Within ωB97M-V//r2SCAN+rVV10, EtSH adsorbed on hydroxylated monoclinic ZrO2(001), with 7.5 bridging OH per nm² (molecular adsorbate, areal density 0.93 nm⁻²) (remark: not checked against measurements) is found to have an adsorption energy E_ads (negative = exothermic) of -0.90 eV.

Within r2SCAN+rVV10//rev-vdW-DF2, MoI4 on N(CH3)2-precovered (4.0 nm⁻²) Si-terminated tetragonal MoSi2(112) (A = 1.24 nm²) (remark: the same calculation in rev-vdW-DF2 missed its lab check on clean surfaces; it may split as it lands) is found to have an E_ads (negative if bound) of -0.75 eV.

Within rev-vdW-DF2, Cl adsorbed at the Ni termination of δ-Ni2Si(100) (b < a < c axis convention) in the presence of 15.3 pre-adsorbed Si per nm² (A = 1.05 nm²) (remark: this method missed its lab check on clean surfaces) is found to have an E_ads (negative if bound) of -3.57 eV and an adsorption energy relative to that on the clean surface (positive = destabilized) of 0.00 eV.

CF adsorbed at the hydroxylated (001) surface of anatase TiO2, with a terminal OH density of 4.7 nm⁻² (molecular adsorbate, areal density 0.78 nm⁻²) was studied in RPBE-D3//r2SCAN+rVV10 (remark: not checked against measurements; a self-trapped state could be lower; the gap nearly closes, so it's sensitive to the cell and method; the real surface's reconstruction is left out; at best metastable, as a reacted form is lower in r2SCAN+rVV10; a bond of the surface opens), where its adsorption energy E_ads (negative = exothermic) equals -3.05 eV.